First-principles data

compound  space group  functional  enthalpy of mixing ΔH_mix from the P3m1 end members In2Al2NP3 and Ga2Al2NP3 [meV per atom]
InGaAl2NP3  Cm  DFT (r2SCAN)  -1.791